Computed values

Compound  Case  Method  Remark  Absolute IR intensity A per cell (E ∥ surface, both directions summed) [km/mol]
Q³ α-cristobalite SiO₂(101) surface (4.9 SiOH nm⁻²)  band of the symmetric Ga-C stretch of CH3 bonded to Ga (one mode per cell) at the reacting site after the step Hf-O-H* + GaMe3 → Hf-O-GaMe2* + CH4 (earlier: HfCl4 binds at O-H and loses Cl as HCl, then H2O replaces the grafted group's Cl with OH, releasing HCl (three times)), 1.6 nm² cell  GGA-PBEsol  not checked against measurements; the product may have lower forms; rough, from few k-points  19